Simulation summary

monoclinic In6AlP2As5 [Cm] | BEEF-vdW | computed HOMO-LUMO gap 0.098 eV
triclinic CaAsSe3 [P1], point defect I_{Se} (site 4 of 6), site fraction 1/18 | mBJ | computed HOMO-LUMO gap 0.000 eV
HfTiNiSi2 [I-4m2], Sc substituting for Hf, 1 in 5 | DFT-HSE06 | computed HOMO-LUMO gap 0.000 eV
monoclinic In6P2AsSb3 [Pm], point defect Bi_{Sb} (site 3 of 3), site fraction 1/6 | DFT-HSE06 | computed HOMO-LUMO gap 0.077 eV
hexagonal Ba3Sb2P [P-62m] | DFT (LDA) | computed HOMO-LUMO gap 0.184 eV
cubic CuBC4N4 [P-43m], vanadium dopant on a Cu site, site fraction 1/4 | HSE12s (remark: doubtful: the cell's symmetry or starting geometry may have kept it from a lower structure) | computed HOMO-LUMO gap 0.513 eV
tetragonal Ag2TeI4 [I4/m], point defect As_{Te}, site fraction 1/4 | LDA (VWN) | computed HOMO-LUMO gap 0.493 eV
rhombohedral HgGa4Sb4Te [R3m], point defect Sn_{Sb} (site 3 of 4), site fraction 1/16 | DFT-r2SCAN | computed HOMO-LUMO gap 0.000 eV
KNaAl2Si2 [P4mm], Ga substituting for Al, 1 in 16 | DFT-r2SCAN | computed HOMO-LUMO gap 0.000 eV
In17BiAs18 [R3m] | DFT-HSE06 | computed HOMO-LUMO gap 0.165 eV | max. atomic spin moment ms 0.000 Bohr magnetons
monoclinic CaCrF5 [C2/m], point defect Ni_{Cr} (site 1 of 2), site fraction 1/4 | DFT-HSE06 | computed HOMO-LUMO gap 0.529 eV | M_tot per cell 0.000 Bohr magnetons | max. atomic spin moment ms 2.847 Bohr magnetons
orthorhombic Ga5AlP5Sb [Pmm2], point defect Sn_{P} (site 2 of 5), site fraction 1/20 | DFT-HSE06 | computed HOMO-LUMO gap 0.000 eV